- clean Ru(0001), surface Ru atom (bonded to 9 Ru, and to W of the adsorbate; level with the adsorbate-free surface's top heavy atom) beside reacted W(NtBu)2(NMe2)2 (split into C10H24N3W (on Ru) and C2H6N (on Ru)), coverage 0.63 per nm²: r2SCAN ΔSCF on r2SCAN+rVV10 geometries (remark: its lab check passed, but had no case like this; other products may be lower) core-level Ru 3d5/2 binding energy (from the Fermi level, calibrated to one measured line) 279.67 eV, core-level Ru 3d5/2 binding-energy shift (relative to the substrate's own line) -0.33 eV, initial-state part of the Ru 3d5/2 shift (relative to the substrate's own line) -0.30 eV, final-state (screening) part of the Ru 3d5/2 shift (relative to the substrate's own line) -0.03 eV